## W2CrTeO12 in P1, neutral O interstitial, 32-atom cell
GW (G0W0 from r2SCAN) results
computed widest gap near the Fermi level: 1.859 eV
computed gap between filled and empty levels: 1.859 eV

## tetragonal barium chromate (BaCrO<sub>4</sub>) in I4<sub>1</sub>/amd, no. 141, Cs incorporated on the Ba sublattice (CsBa), on 1 of 6 sublattice sites
HSE06 results
computed gap between filled and empty levels: 0.000 eV